With rev-vdW-DF2, we obtain for Mo(CO)6 on the Si-terminated tetragonal MoSi2(112) surface at an initial H coverage of 4.8 atoms/nm² (in-plane cell area 1.65 nm²) (remark: this method missed its lab check on clean surfaces; an adsorbed state may be short-lived; it binds differently on the clean surface) a coverage-induced change in adsorption energy from the clean surface (positive if weaker) of 0.08 eV. Calculations on a Zn atom (bonded to 4 O; 1.92 Å from the defect) at an O vacancy (charge +2; the missing O was bonded to 4 Zn; nearest metals Zn at 1.9 Å, Zn at 2.1 Å, Zn at 2.4 Å, Zn at 3.0 Å and Zn at 3.3 Å) in Ga-Zn-O in the amorphous phase (Ga:Zn at. ratio 1:2) with r2SCAN (remark: such values missed their lab check; a learned potential made the glass) yield a nuclear quadrupole coupling constant C_Q of ⁶⁷Zn of 29.6 MHz and an electric field gradient asymmetry parameter of 0.40. Calculations on neutral aqueous hydrolysis of GeH2(SiH3)–SiH3 (a cluster mimicking SiGe) at the Ge–Si bond (no-adduct direct mechanism, +1 explicit H2O, neat water) with r2SCAN-D4/SMD//B3LYP-D4 (remark: this method missed its lab check) yield a ΔG(separated reactants → reactant complex) at 25 °C of 17.6 kJ/mol, a Gibbs free energy of the transition state (Ge–O formation, Ge–Si cleavage and H transfer) relative to the separated reactants at 25 °C of 201.2 kJ/mol and a Gibbs free energy of the product complex relative to the separated reactants at 25 °C of 33.2 kJ/mol. Calculations on BAs:Be (F-43m, [Be] = 1.1×10²¹ cm⁻³, 3.12% of the B sublattice) (non-SOC calculation, ordered array of neutral impurities, host at its undoped r2SCAN lattice constants) with TASK on r2SCAN geometries (remark: not checked against measurements) yield a ΔE_VBM (doped minus undoped, host cores aligned) of 0.136 eV, a spectral weight retained by the valence band edge of 97 %, a Be character at the top of the valence band of 2.0 %, a CBM energy of the doped crystal relative to the pristine CBM, after alignment at the host cores of 0.084 eV, an unfolded spectral weight of the conduction band minimum of 98 % and a percentage contribution of beryllium to the conduction band minimum (CBM) of 0.7 %. With RPBE//r2SCAN+rVV10, we obtain for the etch step *RuF2 + *F → RuF3(g) (the Ru is an adatom, and takes F from the terrace) on RuAl(110), terrace coverage 1.0 F/nm² (surface area of 1.00 nm² per cell) (remark: not checked against measurements; a structure isn't fully relaxed; its electronic state is in doubt; r2SCAN+rVV10's magnetism here may be an artefact; the open-shell product is less sure) an energy change of reaction through to fully separated products of 3.90 eV, a ΔE_des of the gaseous product of 3.12 eV and an energy to desorb the gaseous product from its lowest-energy adsorbed form found of 3.95 eV. With r2SCAN, we obtain for a Cd–Mg defect pair (Cd_{Ga}–Mg_{Ga}) in wurtzite gallium nitride [P6_3mc] (most stable geometry for each charge state) (remark: not checked against measurements) a relaxation volume in charge state 0 of 11.0 Å^3, a slope of the defect formation energy versus biaxial strain in the (001) plane (tensile positive) for charge state 0 of -250 meV/%, a dE_f/dε for uniaxial stress ∥ [100] (ε > 0 in tension, q = 0, min. over orientations) of -117 meV/% and a maximum ∂E_form/∂ε over orientations, uniaxial tension along [100] with lateral relaxation, charge state 0 of -68 meV/%. With r2SCAN on HSE06 geometries, we obtain for Mo on the Si site (Mo_{Si}) in 3C-silicon carbide (3C polytype, charge +1, spin 1/2, about D2d symmetry, nucleus: C with 4 Si at 1.87 to 1.89 Å, 4.77 Å from the atom with the most spin, mean of 8 alike) a net unpaired spin inside the atomic Voronoi polyhedron of 0.003 electrons. With r2SCAN-D4//ωB97X-D3(BJ), we obtain for the reactant complex of the gas-phase ligand exchange InH2Cl + AlH3 → InH3 + AlH2Cl (singlet) (remark: not checked against measurements) a ΔH(298 K) relative to separated reactants of -104.2 kJ/mol. With HSE06, we obtain for N on O's site next to N on O's site in cubic Y2O3 [Ia-3] (charge -1, spin 1/2, about C2 symmetry) (remark: this charge is never the stable one) a summed spin population Σρ(N) of 0.95 electrons, a summed spin population Σρ(O) of 0.04 electrons and a summed spin population Σρ(Y) of 0.02 electrons. With ωB97X-D3(BJ), we obtain for the gas-phase oxidative addition Ir(hfac)(CO)2 + CH4 → IrH(hfac)(CH3)(CO)2 (hfac: hexafluoroacetylacetonate) a ΔS‡(298 K, 1 bar) relative to separated reactants on the singlet surface of -118.8 J/(mol K) and a ZPE correction to the singlet barrier height measured from the isolated reactants of -4.8 kJ/mol. Calculations on a Ni interstitial defect (Ni_{i}) in zirconium disilicide [Cmcm] with r2SCAN (remark: not checked against measurements) yield a solution energy of Ni relative to bulk Ni of -1.11 eV. Calculations on an ordered monolayer of the alcohol C8H18O (R-OH → RO* + ½ H2, R = octyl) on bare Mo(110) (4.77 molecules per nm², 1 per cell) with rev-vdW-DF2 (remark: this kind of calculation missed its lab check; such changes were mostly too negative) yield a work function shift ΔΦ on coating of -2.10 eV. With ωB97M-V/SMD//B3LYP-D4, we obtain for the second transition state in the aqueous cleavage of the Si-O bond of SiF3-OSi(OH)3 (a cluster model of SiO2) by F⁻ (4 further explicit waters, etchant at 1 mol/L, associative path; at this point: Si-O forms) a WBI(Si–O_leaving) of 0.65, a partial charge on the central Si from IAO population analysis of 2.02 e, an IAO-derived partial atomic charge on the O being displaced of -1.04 e and a Wiberg bond index of the forming Si–O bond of 0.08. Calculations on a Na interstitial defect (Na_{i}) in Ga3AlP4 [P-43m] (alloy with ordered site occupancies) with r2SCAN yield a nearest-neighbour distance dNN of Na (neighbour: Ga), charge +1 of 2.54 Å. With rev-vdW-DF2, we obtain for solid Fe(C12H13)(C5H5) (C12H13 has SMILES C1=CC(CCc2ccc[cH-]2)=CC1) (type: molecular crystal, space group: P21/c, Z (primitive): 4, model: ordered (actual crystal disordered)) a D_calc of 1.456 g/cm³ and a lattice parameter along the unique axis of 7.419 Å. With rev-vdW-DF2, we obtain for the band of the antisymmetric Si-Cl stretch of Cl bonded to Si (2 modes per cell) at the reacting site after the step SiHCl3(g) → SiCl3* + H* (at the two atoms of one dimer (bare Ge and bare Ge)) on clean 2×1-reconstructed Si(001) surface (in-plane cell area of 2.4 nm²) (remark: the product may have lower forms) an intensity-weighted band centre (harmonic) of 539 cm^-1. Calculations on gaseous HfOCl (name: chlorooxohafnium) with binary-encounter-Bethe (BEB) theory on G0W0 levels//ωB97X-D3(BJ) (remark: not checked against measurements) yield a Maxwellian-averaged ionization rate coefficient at an electron temperature of 2 eV of 5.1e-16 m³/s, a Maxwellian-averaged ionization rate coefficient at an electron temperature of 3 eV of 3.3e-15 m³/s, a Maxwellian-averaged ionization rate coefficient at an electron temperature of 5 eV of 1.8e-14 m³/s and a Maxwellian-averaged ionization rate coefficient at an electron temperature of 10 eV of 8.1e-14 m³/s. Calculations on PtAl2 [Fm-3m] (fluorite-type structure, under a constant hydrostatic pressure of 4 GPa, in tension along [111], other stresses relaxed, stress and strain counted from the hydrostatic state) with RPBE (remark: past the first instability in r2SCAN) yield a true stress at 30% tensile strain of 18.1 GPa, a true stress at 32.5% tensile strain of 18.5 GPa and a true stress at 35% tensile strain of 18.1 GPa. Calculations on Pt on Ga's site in β-Ga2O3 [C2/m] (charge +1, on the Ga site with 6 O at 1.94 to 2.07 Å, atom: O with 2 Ga at 1.86 to 1.97 Å and 1 Pt at 2.01 Å, 2.0 Å from the defect) with r2SCAN ΔSCF (remark: such values missed their lab check) yield an O 1s core-level shift relative to the same site in the perfect crystal of 0.78 eV, an O 1s binding energy minus its site-averaged value in the defect-free lattice of 0.55 eV, an initial-state O 1s binding-energy shift with respect to the corresponding site in the pristine crystal of 1.12 eV and a ΔEB(O 1s) due to final-state effects (vs. the same site in the pristine host) of -0.34 eV. With HSE06, we obtain for Pd on In's site in bixbyite In2O3 [Ia-3] (charge 0, spin 1/2, on the In site with 6 O at a mean 2.18 Å, about Ci symmetry, nucleus: In with 6 O at 2.14 to 2.24 Å, 3.35 Å from the atom with the most spin, mean of 2 alike, the higher in axial coupling's size of 2 such) (remark: rough, as it's sensitive to the k-mesh; the isotropic part lacks core polarization) an A(¹¹⁵In) principal value (smallest in magnitude) of -29.9 MHz, a principal ¹¹⁵In hyperfine coupling constant of intermediate magnitude of -32.8 MHz and a largest-magnitude principal value of the ¹¹⁵In hyperfine tensor of -33.0 MHz. With HSE06, we obtain for Bi on the S site (Bi_{S}) in cubic zinc sulfide (remark: not checked against measurements) a highest stable charge q of 2 e and a lowest charge state that is stable of -1 e. With harmonic transition-state theory on rev-vdW-DF2, we obtain for the reaction MoI4* + Si* → MoI3* + SiI* on Si-terminated Mo3Si(110) precovered with 8.9 Si per nm² (in-plane cell area 1.35 nm²) (remark: this method missed its lab check on clean surfaces' barriers; may be too fast, as any rise to the separated fragments isn't counted) a log10 of the forward reaction rate per site in s⁻¹ at unit coverages and 200 °C of 7.3, a log10 of the forward reaction rate per site in s⁻¹ at unit coverages and 300 °C of 8.2 and a log10 of the forward reaction rate per site in s⁻¹ at unit coverages and 400 °C of 8.9. With r2SCAN + one-dimensional multiphonon theory with HSE06 coupling, we obtain for an Al–H defect pair (Al_{Si}–H_{i}) in β-silicon nitride [P6_3/m] (net spin moment: 0 μB for charge 0, 1 μB for charge -1, metastable defect configuration for charge 0) (remark: a lower electronic state was found; one charge is never the lowest (negative U); one vibration describes it poorly; from an extrapolated curve; such values missed their lab check badly, and real capture can be far faster) a direct multiphonon electron capture cross-section at room temperature, charge state 0 of 4.4e-18 cm². Calculations on an Ag–S defect pair (Ag_{Zn}–S_{O}) in wurtzite zinc oxide [P6_3mc] (charge 0, nearly C3v symmetry, local vibrational mode: the 2nd highest of 3, in a phonon gap) with r2SCAN (remark: its lab check passed, but had no case like this) yield a harmonic vibrational frequency of 342 cm^-1 and a harmonic frequency with ³⁴S substituted for the defect's ³²S of 335 cm^-1. Calculations on gaseous ScCl3(C2H4) (name: trichloro(ethylene)scandium) with G0W0@ωB97X-D3(BJ)//ωB97X-D3(BJ) (remark: not checked against measurements) yield a binding energy of occupied level 7, counted from the highest, with levels of like energy grouped of 16.6 eV, a binding energy of occupied level 8, counted from the highest, with levels of like energy grouped of 18.1 eV, a binding energy of occupied level 9, counted from the highest, with levels of like energy grouped of 21.3 eV, a binding energy of occupied level 10, counted from the highest, with levels of like energy grouped of 24.0 eV and a binding energy of occupied level 11, counted from the highest, with levels of like energy grouped of 26.5 eV. With r2SCAN+rVV10, we obtain for a C atom (in C2H5Zn; bonded to 3 H and C) of the adsorbed product of the step O-H* + ZnEt2 → O-ZnEt* + C2H6 on hydroxylated rutile SnO2(110) slab, 4.7 terminal OH and 4.7 μ-OH per nm² (surface coverage 0.78 nm⁻²) (remark: the product may have lower forms) a shortest C–H bond length of 1.09 Å, a maximum bond distance r_max(C–H) of 1.10 Å, a length of the C–C bond of 1.53 Å and a z coordinate relative to the highest non-hydrogen atom of the slab without adsorbate of 2.3 Å. With transition-state theory with Eckart tunneling on ωB97M-V//ωB97X-D3(BJ) (ωB97X-V for some structures), we obtain for WOF4 + HF → W(OH)F5 (addition, gas phase) (remark: not checked against measurements; may be far slower at low pressure) a decadic logarithm of the fraction of reactive collisions in the infinite-pressure limit at 100 °C of -12.3, a decadic logarithm of the fraction of reactive collisions in the infinite-pressure limit at 200 °C of -10.6, a decadic logarithm of the fraction of reactive collisions in the infinite-pressure limit at 300 °C of -9.4 and a decadic logarithm of the fraction of reactive collisions in the infinite-pressure limit at 400 °C of -8.6. With PBEsol, we obtain for Zr at the Σ19 (331) symmetric tilt boundary about the [1-10] axis in fcc Cu (areal solute density 1/1.11 nm⁻²) (remark: only its sign in r2SCAN was checked against measurements) an effect of solute on work of separation, per solute atom, Rice-Wang (positive = cohesion-enhancing, negative = embrittling), ground-state solute site on either fracture surface of 0.20 eV. Calculations on the reaction Si-O + CH3OH → Si-OCH3 + H-O of one molecule with one Si-O bond in Si30C10O55H30 supercell representing OSG (SiCOH) with 1 terminal methyl per 3 Si (one bond selected for low ETS, r = 1.63 Å, CN(attacked Si) = 4 O, CN(leaving O) = 2 Si, θ(Si–O–Si) = 126°) with transition-state theory on r2SCAN+rVV10 (remark: not checked against measurements; the glass is a bond-switching model; may be several orders of magnitude too high; no tunnelling or back reaction) yield a log₁₀ k (k in s⁻¹, from the reactant complex, 25 °C) of -1.5 and a log10(r/s⁻¹) for the per-bond rate r at 25 °C and an equilibrium gas pressure of 1 bar of -1.5. Calculations on gaseous Ta(CH3C(O)O)Cl4 with ωB97X-D3(BJ) yield a dipole moment of 3.50 D. With DD-PBE0 on HSE06 geometries, we obtain for Ru on the Al site (Ru_{Al}) in wurtzite aluminum nitride (charge -1, spin 1, about C3v symmetry, nucleus: Ru with 4 N at 2.11 to 2.13 Å, part of the defect and with the most spin) (remark: the ground state is unsure) a net unpaired spin inside the atomic Voronoi polyhedron of 1.465 electrons. Calculations on the reaction Si-C + H2S → Si-SH + H-C of one molecule with one Si-C bond in hydrogenated amorphous silicon carbide (SiC:H) with 42% H (modelled as Si40C44H60) (lowest found in a search over such bonds) with r2SCAN+rVV10 (remark: this method missed its lab check on reaction energies; the glass is a bond-switching model) yield a ΔE_rxn (vs. free molecule + empty glass, negative = favourable) of -1.10 eV.